Calculated properties

[rev-vdW-DF2] SbNS2Cl6 in Immm: E_form = -0.47 eV atom⁻¹
[r2SCAN meta-GGA] Al5K2Sb3O16 in P1: E_form = -2.48 eV atom⁻¹
[r2SCAN meta-GGA] ScMn6GaPb5 in Pmm2: E_form = -0.03 eV atom⁻¹
[r2SCAN meta-GGA] CsKMgPb in P4/nmm: E_form = -0.20 eV atom⁻¹